Calculated properties

Compound; System; Theory; Remark; Bader charge of the reacting Cu atom at the transition state [e]; Bader charge of the reacting Hf atom at the transition state [e]; Bader charge of the reacting O atom at the transition state [e]
bare Cu(111) surface; reaction HfCp(OMe)3 → Hf(C5H5)(OMe)2* + OMe* (HfCp(OMe)3 = (cyclopentadienyl)trimethoxohafnium), surface cell area 0.88 nm²; r2SCAN+rVV10; crowded by its periodic images; 0.21; 2.31; -1.18